compound, symmetry, system, functional, result
BiSb3Se2Te4 (0 1 0), "Cm, monoclinic", film thickness 8.4 Å, DFT-PBE, mean distance to the closest neighbouring atom 2.728 Å; film thickness (nucleus to nucleus) 11.09 Å; closest atom–atom distance 2.592 Å
HfC (hafnium carbide), -, "(001)-oriented film, ~12 Å thick, outermost Hf replaced by W", DFT-PBEsol, mean distance to the closest neighbouring atom 2.160 Å; out-of-plane distance between the outermost atoms 9.086 Å; minimum distance d_min from a substitution site to any atom in the rest of the slab 1.989 Å